Calculated properties

Q: What does r²SCAN give for SrMnCuAs2 in I-4m2?
A: The states at the Fermi level per eV per atom of its element (Sr 4d) is 0.13, the states at the Fermi level per eV per atom of its element (Mn 3d) is 0.14, the states at the Fermi level per eV per atom of its element (Cu 3d) is 0.10, the states at the Fermi level per eV per atom of its element (As 4s) is 0.012 and the states at the Fermi level per eV per atom of its element (As 4p) is 0.32.